Simulation summary

Formula  Space group  System  Method  Mean transverse strain [%]
SnCSi6  P-42m  +1.5% uniaxial strain along [001]  DFT (PBE)  -0.411
BaNiS<sub>2</sub>  P4/nmm  +2% [110] uniaxial strain  DFT (PBEsol)  -0.368
MgZn5O6  P3m1  +2% uniaxial strain along [1-100]  r2SCAN meta-GGA  -0.691
CdCrSTe  P3m1  +0.5% [1-100] uniaxial strain  DFT (PBEsol)  -0.177
Ge<sub>2</sub>Sc<sub>2</sub>Te<sub>5</sub>  P-3m1  -4.5% [1-100] uniaxial strain  rev-vdW-DF2  1.184
alpha-MnTe  P63/mmc  +1% uniaxial strain along [1-100]  DFT (PBE)  -0.294
ZrNiCu  P-62m  +1.5% uniaxial strain along [1-100]  DFT (PBE)  -0.609
Al<sub>3</sub>Ga<sub>2</sub>InSb<sub>6</sub>  P31m  -2.4% [0001] uniaxial strain  DFT (PBE)  0.468
CoNi<sub>4</sub>Si<sub>10</sub>  R-3m  -0.75% [0001] uniaxial strain  DFT (PBE)  0.232
ordered Mg<sub>0.5</sub>Zn<sub>0.5</sub>O  P3m1  -1% [0001] uniaxial strain  DFT (PBE)  0.310
Ba<sub>2</sub>ClF<sub>2</sub>I  P4mm  -1% [110] uniaxial strain  DFT (PBEsol)  0.351
Ga<sub>2</sub>InN<sub>3</sub>  R3  -0.8% [0001] uniaxial strain  r2SCAN meta-GGA  0.190
CCrSiTi  R3m  -3% [0001] uniaxial strain  r2SCAN meta-GGA  1.151
D022 Al<sub>3</sub>Ta  -  -1% [110] uniaxial strain  DFT (PBEsol)  0.137
ordered BaZr<sub>0.5</sub>Ti<sub>0.5</sub>O<sub>3</sub>  P4/mmm  -1.6% [110] uniaxial strain  r2SCAN meta-GGA  0.390
ordered PbSe<sub>0.5</sub>S<sub>0.5</sub>  P4/mmm  +0.8% [001] uniaxial strain  DFT (PBE)  -0.089